Simulation summary

r2SCAN gives Fe₃Co₄ZnO₈ (R-3m) a largest atomic moment of 3.58 μB, a magnetisation of 0.30 T and a size of the spin polarisation at Fermi level of 35 %. r2SCAN+U gives Co₂CdBaO₅ (P4mm) a largest atomic moment of 2.76 μB, a magnetisation of 0.12 T, a size of the spin polarisation at Fermi level of 51 % and a lead of parallel spins over the best other order of -74 meV per magnetic atom. r2SCAN+U predicts that Mn3CrO6 (P1) (remark: the magnetic order is undecided) has a largest atomic moment of 3.33 μB, a magnetisation of 0.00 T and a lead of parallel spins over the best other order of -10 meV per magnetic atom. r2SCAN+rVV10 gives MoOF3 (P42/mnm) (remark: the magnetic order is undecided) a largest atomic moment of 0.53 μB, a magnetisation of 0.18 T, a size of the spin polarisation at Fermi level of 100 % and a lead of parallel spins over the best other order of 0.0 meV per magnetic atom.